First-principles data

r²SCAN+rVV10 gives the reaction O-Zr(NMe2)3* + H2O → O-Zr(NMe2)2(OH)* + HNMe2 (co-reactant's ligand exchange; following O-H* + Zr(NMe2)4 → O-Zr(NMe2)3* + HNMe2; the grafted Zr is bonded to two O of the surface) on hydroxylated monoclinic HfO₂(-111) with 2.3 terminal and 2.3 bridging OH/nm² (1.31 nm² cell) a d(H–N) at the TS (bond formed) of 1.51 Å, a d(Zr–O) at the TS (bond formed) of 2.43 Å, a TS bond length of the O–H bond that is cleaved of 1.06 Å, a TS bond length of the Zr–N bond that is cleaved of 2.23 Å and a lower bound on the imaginary vibrational wavenumber of the transition state of 127 cm^-1.